compound	symmetry	method	bulk modulus [GPa]
Cu₂LiCsBr₄	I222	MACE-MPA-0+D3(BJ) (machine-learned potential)	12
BiGa₆Ca₃Sb₂	C2/m	PBEsol	45